First-principles data

TiZr$_{3}$O$_{6}$Te$_{2}$ (space group No. 6), ε$_{biax}$ = +1.6% in the (010) plane / DFT-r2SCAN / unit-cell parameter a 6.244 Å / lattice parameter b 3.606 Å / length of lattice vector c 9.271 Å / density ρ 5.374 g/cm3 / mean nearest-neighbour distance 2.136 Å / shortest bond length from Te to its first coordination sphere 2.721 Å
RuV$_{2}$IrO$_{6}$ (space group No. 146) / PET-OMat-S (machine-learned potential) (remark: without LO-TO splitting) / maximum zone-center phonon frequency (no LO-TO splitting) 593 1/cm
ZrGa (space group No. 187), lattice parameters set to HfZr values / DFT-r2SCAN / theoretical E$_{gap}$ 0.00 eV
K2TaNbO6 (space group R3m), -0.75% biaxial strain in the (0001) plane / rev-vdW-DF2 (remark: doubtful) / directional harmonic mean hole mass ⟨1/m$_{h}$*⟩⁻¹ 1.522 m_e
Sc$_{3}$C$_{2}$F (space group No. 164), ordered P3m1 structure with 17% unlike-atom pairs / DFT-PBEsol / mean atomic volume 13.0 Å³/atom
Ge$_{5}$C$_{3}$ (space group No. 215) / GFN1-xTB (tight binding) / mean atomic volume 15.3 Å³/atom
PbRe2O6 (space group R-3m), +2.4% uniaxial strain along [0001], other dimensions held / DFT-PBE / mean nearest-neighbour distance 2.006 Å / shortest bond length from Re to its first coordination sphere 1.885 Å / maximum first-shell Re–neighbour separation r$_{max}$ 2.073 Å
MnCu$_{2}$SiO$_{4}$ (space group No. 7) / DFT-r2SCAN / largest local magnetic moment (spin contribution) 4.470 μ_B
Ba2SrSn3O9 (space group Cmmm) / DFT-PBE / lowest optical phonon frequency at Γ (imaginary shown as negative) -44.24 1/cm
RuCu2Al6 (space group I4/mmm), at 3 GPa / DFT (LDA) / electronic DOS in a window of about ±0.2 eV centered on the Fermi energy 0.411 states/eV per atom
GeSb$_{2}$Se$_{4}$ (space group No. 119) / rev-vdW-DF2 / unit-cell parameter a 5.714 Å / length of lattice vector c 11.26 Å / density ρ 5.709 g/cm3 / mean nearest-neighbour distance 2.824 Å / minimum pair distance r$_{min}$ around Ge sites 2.781 Å
Nb$_{2}$BiTaLi$_{4}$O$_{12}$ (space group No. 146), uniaxial [0001] strain of -3% / DFT-PBEsol / theoretical E$_{g}$ (direct) 2.213 eV
lanthanum yttrium oxide (space group No. 156), under an applied pressure of 2.5 GPa / GW (G0W0@PBE) / theoretical E$_{g}$ (direct) 6.081 eV
LiNa$_{3}$S$_{4}$ (space group No. 156), +2% equibiaxial strain in (0001), other strain components zero / r2SCAN0 / theoretical E$_{g}$ (direct) 3.383 eV
In$_{2}$Li$_{3}$ (space group No. 166) / vdW-DF-C09 / theoretical E$_{gap}$ 0.00 eV
Pt3PdSi4 (space group Pm) / DFT-PBE / electronic DOS in a window of about ±0.2 eV centered on the Fermi energy 0.242 states/eV per atom
Cr$_{4}$CaSrO$_{8}$ (space group No. 71) / PBE+U / E$_{form}$ -2.47 eV atom⁻¹
Pb$_{2}$CuRbCl$_{6}$ (space group No. 123) / DFT (LDA) / E$_{form}$ -0.90 eV atom⁻¹
PtCoFe$_{2}$ (space group No. 47) / PET-OMat-S (machine-learned potential) (remark: doubtful: it relaxed to a cell whose proportions differ from the given one's by over 8%) / lowest optical phonon frequency at Γ (imaginary shown as negative) 122.6 1/cm
PtCuAl4 (space group P4/mmm) / EAM (force field) / lowest optical phonon frequency at Γ (imaginary shown as negative) -83.94 1/cm
Sn2GeSi7 (space group R3m), -3% biaxial strain in the (0001) plane / DFT-PBEsol / mean atomic volume 21.9 Å³/atom
SnGe$_{2}$Si$_{3}$N$_{8}$ (space group No. 6) / SevenNet-0 (machine-learned potential) / Debye temperature from elastic constants 569.9 K
lithium nickelate (space group No. 70) / DFT-PBEsol / density ρ 4.902 g/cm3 / mean nearest-neighbour distance 1.934 Å / unit-cell parameter a 7.905 Å / lattice parameter b 7.914 Å / length of lattice vector c 8.459 Å / mean distance d$_{avg}$ of the 4 nearest atoms from the Ni site 1.891 Å; vs experimental value: LiNiO2 (R-3m): density 4.78 g/cm³
LiAgClBr (space group No. 156) / PET-OMAD-S (machine-learned potential) / lowest optical phonon frequency at Γ (imaginary shown as negative) 38.75 1/cm